Calculated properties

Calculations on Zr2Au4Zn3 (C2/m) with r2SCAN yield an average Bader volume of Zr of 13.9 Å^3, an average Bader volume of Au of 22.4 Å^3 and an average Bader volume of Zn of 13.5 Å^3.
With r2SCAN, we obtain for Zr2Cr4Zn3C3 (C2/c) an average Bader volume of Zr of 13.6 Å^3, an average Bader volume of Cr of 10.3 Å^3, an average Bader volume of Zn of 16.9 Å^3 and an average Bader volume of C of 10.8 Å^3.
With r2SCAN+rVV10, we obtain for KBaTaS4 (P2_1/m) an average Bader volume of K of 22.2 Å^3, an average Bader volume of Ba of 26.9 Å^3, an average Bader volume of Ta of 14.4 Å^3 and an average Bader volume of S of 35.6 Å^3.
With r2SCAN, we obtain for Sc5SbSe4 (Immm) an average Bader volume of Sc of 11.7 Å^3, an average Bader volume of Sb of 35.7 Å^3 and an average Bader volume of Se of 29.9 Å^3.
With r2SCAN, we obtain for Zr3TiRh4 (P4/mmm) an average Bader volume of Zr of 13.7 Å^3, an average Bader volume of Ti of 9.4 Å^3 and an average Bader volume of Rh of 21.0 Å^3.
With r2SCAN+U, we obtain for Sr4ScMoO8 (P2/m) an average Bader volume of Sr of 17.0 Å^3, an average Bader volume of Sc of 7.9 Å^3, an average Bader volume of Mo of 8.9 Å^3 and an average Bader volume of O of 14.7 Å^3.
With r2SCAN, we obtain for Sc2Rh (Fd-3m) an average Bader volume of Sc of 13.2 Å^3 and an average Bader volume of Rh of 29.3 Å^3.
Calculations on calcium diantimonide (CaSb2) (P2_1/m) with r2SCAN+rVV10 yield an average Bader volume of Ca of 14.8 Å^3 and an average Bader volume of Sb of 35.6 Å^3.
Calculations on Ti4Ta2C5 (C2/m) with r2SCAN yield an average Bader volume of Ti of 9.1 Å^3, an average Bader volume of Ta of 13.3 Å^3 and an average Bader volume of C of 12.6 Å^3.
With r2SCAN, we obtain for Mg17MnAl11 (Cm) an average Bader volume of Mg of 8.2 Å^3, an average Bader volume of Mn of 37.8 Å^3 and an average Bader volume of Al of 35.5 Å^3.
With r2SCAN, we obtain for Sc3Pt4Ge4 (Immm) an average Bader volume of Sc of 11.3 Å^3, an average Bader volume of Pt of 21.5 Å^3 and an average Bader volume of Ge of 17.2 Å^3.
With r2SCAN+rVV10, we obtain for InSb3 (Cmcm) an average Bader volume of In of 24.1 Å^3 and an average Bader volume of Sb of 31.0 Å^3.
Calculations on SmV2O6(IO3) (Pbcm) with r2SCAN yield an average Bader volume of Sm of 14.9 Å^3, an average Bader volume of V of 7.2 Å^3, an average Bader volume of I of 14.9 Å^3 and an average Bader volume of O of 15.1 Å^3.
With r2SCAN+U, we obtain for K4PuF10 (C2/m) an average Bader volume of K of 18.9 Å^3, an average Bader volume of Pu of 13.9 Å^3 and an average Bader volume of F of 15.7 Å^3.
Calculations on Ba2MgAu7 (P-4m2) with r2SCAN yield an average Bader volume of Ba of 25.8 Å^3, an average Bader volume of Mg of 7.7 Å^3 and an average Bader volume of Au of 26.3 Å^3.
Calculations on La2PdPt (Amm2) with r2SCAN yield an average Bader volume of La of 22.6 Å^3, an average Bader volume of Pd of 26.9 Å^3 and an average Bader volume of Pt of 29.7 Å^3.
Calculations on calcium scandate (CaSc2O4) (Fd-3m) with r2SCAN yield an average Bader volume of Ca of 13.4 Å^3, an average Bader volume of Sc of 8.5 Å^3 and an average Bader volume of O of 15.7 Å^3.
Calculations on BaHfN2 (P4/nmm) with r2SCAN yield an average Bader volume of Ba of 25.5 Å^3, an average Bader volume of Hf of 11.7 Å^3 and an average Bader volume of N of 17.2 Å^3.
With r2SCAN, we obtain for NiInNbSe3 (P2_1/m) an average Bader volume of Ni of 12.5 Å^3, an average Bader volume of In of 28.6 Å^3, an average Bader volume of Nb of 13.4 Å^3 and an average Bader volume of Se of 27.4 Å^3.
Calculations on C13H12O3 (P2_1) with r2SCAN+rVV10 yield an average Bader volume of C of 10.1 Å^3, an average Bader volume of H of 6.0 Å^3 and an average Bader volume of O of 15.6 Å^3.
With r2SCAN+rVV10, we obtain for C8H4Br2O2 (C2/c) an average Bader volume of C of 10.2 Å^3, an average Bader volume of H of 5.9 Å^3, an average Bader volume of O of 14.9 Å^3 and an average Bader volume of Br of 33.6 Å^3.
Calculations on KCa2TcN4 (Pmn2_1) with r2SCAN yield an average Bader volume of K of 19.4 Å^3, an average Bader volume of Ca of 13.9 Å^3, an average Bader volume of Tc of 12.5 Å^3 and an average Bader volume of N of 19.6 Å^3.
Calculations on K2SrF4 (Pbam) with r2SCAN yield an average Bader volume of K of 19.3 Å^3, an average Bader volume of Sr of 17.4 Å^3 and an average Bader volume of F of 18.0 Å^3.
Calculations on Pd8AgSb2 (Immm) with r2SCAN yield an average Bader volume of Pd of 16.7 Å^3, an average Bader volume of Ag of 15.4 Å^3 and an average Bader volume of Sb of 16.8 Å^3.
Calculations on MnPtIrO6 (P-31c) with r2SCAN+U yield an average Bader volume of Mn of 9.2 Å^3, an average Bader volume of Pt of 12.1 Å^3, an average Bader volume of Ir of 11.0 Å^3 and an average Bader volume of O of 11.2 Å^3.
Calculations on Sr2Pd3AuGa4 (P-4m2) with r2SCAN yield an average Bader volume of Sr of 18.5 Å^3, an average Bader volume of Pd of 23.9 Å^3, an average Bader volume of Au of 25.1 Å^3 and an average Bader volume of Ga of 17.4 Å^3.
With r2SCAN, we obtain for Sc6Zr3In (P21/m) an average Bader volume of Sc of 16.2 Å^3, an average Bader volume of Zr of 34.4 Å^3 and an average Bader volume of In of 37.0 Å^3.
With r2SCAN, we obtain for TiIr2Al8 (Immm) an average Bader volume of Ti of 12.4 Å^3, an average Bader volume of Ir of 36.9 Å^3 and an average Bader volume of Al of 10.3 Å^3.
With r2SCAN+rVV10, we obtain for C14H11ClN2OS (P-1) an average Bader volume of C of 10.0 Å^3, an average Bader volume of H of 5.7 Å^3, an average Bader volume of O of 18.7 Å^3, an average Bader volume of N of 13.2 Å^3, an average Bader volume of S of 27.5 Å^3 and an average Bader volume of Cl of 31.6 Å^3.
Calculations on SrWF6 (R-3) with r2SCAN+U yield an average Bader volume of Sr of 17.9 Å^3, an average Bader volume of W of 11.4 Å^3 and an average Bader volume of F of 17.6 Å^3.
Calculations on SrMn4P2 (Cmmm) with r2SCAN yield an average Bader volume of Sr of 18.7 Å^3, an average Bader volume of Mn of 13.1 Å^3 and an average Bader volume of P of 24.9 Å^3.
With r2SCAN, we obtain for Ca2MgAu4Zn3 (P-4m2) an average Bader volume of Ca of 14.7 Å^3, an average Bader volume of Mg of 6.8 Å^3, an average Bader volume of Au of 29.9 Å^3 and an average Bader volume of Zn of 16.5 Å^3.